Computed values

Crystal & Space group & Functional & Remark & Result \\
\hline
trigonal Cd$_{2}$Mg$_{2}$STe$_{3}$ & P3m1 & DFT (r2SCAN) & - & lowest Γ-point phonon frequency excluding acoustic modes (imaginary reported as negative) 24.64 cm⁻¹ \\
trigonal MgBeZn$_{2}$Te$_{4}$ & P3m1 & PBEsol+U & - & mean atomic volume 27.6 A^3/atom \\
trigonal RbPtO$_{6}$Cl & P312 & r2SCAN+D3(BJ)-ATM & without LO-TO splitting & highest Γ-point phonon frequency 752 cm⁻¹ \\
trigonal HfW$_{3}$Se$_{7}$Te & P3m1 & MS1 & doubtful: it includes the strain energy of another functional's geometry & formation enthalpy -0.55 eV/atom \\